Calculated properties

Q: What does LC-ωPBE-D3(BJ)/SMD//B3LYP-D4 with no outer waters give for the aqueous conversion of [MoO(O2)2(OH)]⁻ (roughly pentagonal pyramidal, singlet, ligand bound by 4 O) to [MoO(O2)2(OH)(H2O)]⁻ (pentagonal bipyramidal, singlet, ligand bound by 4 O) (balanced by liquid water; ligand, in any protonation state: peroxide) (remark: not checked against measurements)?
A: The standard Gibbs energy change at 25 °C is 10.1 kJ/mol.

Q: What does ωB97M-V/SMD//B3LYP-D4 with no outer waters give for the aqueous conversion of [FeF2(H2O)4] (octahedral, quintet) to [FeF2(H2O)3] (square pyramidal, quintet) (balanced by liquid water) (remark: not checked against measurements)?
A: The standard Gibbs energy change at 25 °C is 2.8 kJ/mol.

Q: What does LC-ωPBE-D3(BJ)/SMD//B3LYP-D4 with no outer waters give for the aqueous conversion of [WO(HO2)(O2)2(H2O)]⁻ (distorted pentagonal bipyramidal, singlet, ligand bound by 5 O, protonated at O) to [WO(HO2)(O2)2]⁻ (pentagonal pyramidal, singlet, ligand bound by 5 O, protonated at O) (balanced by liquid water; ligand, in any protonation state: peroxide) (remark: not checked against measurements; a structure keeps a stray imaginary mode)?
A: The standard Gibbs energy change at 25 °C is -4.9 kJ/mol.

Task: estimate the r²SCAN-D4/SMD//B3LYP-D4 with no outer waters result for the aqueous conversion of [CoF2(OH)(H2O)3] (octahedral, singlet) to [CoF2(OH)(H2O)3] (octahedral, quintet) (remark: not checked against measurements; a closed shell was kept, though an open one is lower).
Answer: standard Gibbs energy change at 25 °C -13.8 kJ/mol

Q: What does LC-ωPBE-D3(BJ)/SMD//B3LYP-D4 with no outer waters give for the aqueous conversion of [Zn(C3H5O3)(H2O)5]⁺ (octahedral, singlet, ligand bound by 1 carboxyl O, protonated at alcohol O) to [Zn(C3H5O3)(H2O)3]⁺ (trigonal bipyramidal, singlet, ligand bound by 1 alcohol OH and 1 carboxyl O, protonated at coordinated alcohol O) (balanced by liquid water; ligand, in any protonation state: L-lactate) (remark: not checked against measurements)?
A: The standard Gibbs energy change at 25 °C is -9.8 kJ/mol.

Task: estimate the PBE0-D3(BJ)/SMD//B3LYP-D4 with no outer waters result for the aqueous conversion of [Cu(HS)(H2O)] (linear, singlet) to [Cu(HS)(H2O)2] (T-shaped, singlet) (balanced by liquid water; ligand, in any protonation state: sulfide) (remark: not checked against measurements).
Answer: standard Gibbs energy change at 25 °C 7.6 kJ/mol

Task: estimate the PBE0-D3(BJ)/SMD//B3LYP-D4 with no outer waters result for the aqueous conversion of [MoOF2(OH)3]²⁻ (octahedral, doublet) to [MoO2F2(OH)]²⁻ (trigonal bipyramidal, doublet) (balanced by liquid water) (remark: not checked against measurements).
Answer: standard Gibbs energy change at 25 °C -3.2 kJ/mol

Q: What does ωB97M-V/SMD//B3LYP-D4 with no outer waters give for the aqueous conversion of [Al(C2H5NO2)(OH)(H2O)4]²⁺ (octahedral, singlet, ligand bound by 1 carboxyl O, protonated at amine N) to [Al(C2H5NO2)(OH)(H2O)3]²⁺ (trigonal bipyramidal, singlet, ligand bound by 1 carboxyl O, protonated at amine N) (balanced by liquid water; ligand, in any protonation state: glycinate) (remark: not checked against measurements)?
A: The standard Gibbs energy change at 25 °C is 19.9 kJ/mol.

Q: What does LC-ωPBE-D3(BJ)/SMD//B3LYP-D4 with no outer waters give for the aqueous conversion of [Ti(C5H7O2)(OH)(H2O)3]²⁺ (octahedral, singlet, ligand bound by 2 carbonyl O) to [TiO(C5H8O2)(H2O)3]²⁺ (octahedral, singlet, ligand bound by 2 carbonyl O, protonated at C) (balanced by liquid water; ligand, in any protonation state: acetylacetonate) (remark: not checked against measurements)?
A: The standard Gibbs energy change at 25 °C is -5.5 kJ/mol.

Task: estimate the r²SCAN-D4/SMD//B3LYP-D4 with no outer waters result for the aqueous conversion of [FeCl3(H2O)2]⁻ (trigonal bipyramidal, quintet) to [FeCl3(H2O)]⁻ (tetrahedral, quintet) (balanced by liquid water) (remark: not checked against measurements).
Answer: standard Gibbs energy change at 25 °C -5.9 kJ/mol

Q: What does r²SCAN-D4/SMD//B3LYP-D4 with no outer waters give for the aqueous conversion of [Mg(C2H3O2)(H2O)5]⁺ (octahedral, singlet, ligand bound by 1 carboxyl O) to [Mg(C2H3O2)(H2O)4]⁺ (octahedral, singlet, ligand bound by 2 carboxyl O) (balanced by liquid water; ligand, in any protonation state: acetate) (remark: not checked against measurements)?
A: The standard Gibbs energy change at 25 °C is 9.1 kJ/mol.

Q: What does ωB97M-V/SMD//B3LYP-D4 with no outer waters give for the aqueous conversion of [Ta(HPO4)(OH)3(H2O)2] (distorted octahedral, singlet, ligand bound by 1 phosphoryl O, protonated at phosphoryl O) to [Ta(HPO4)(OH)3(H2O)] (octahedral, singlet, ligand bound by 2 phosphoryl O, protonated at phosphoryl O) (balanced by liquid water; ligand, in any protonation state: phosphate) (remark: not checked against measurements)?
A: The standard Gibbs energy change at 25 °C is -7.0 kJ/mol.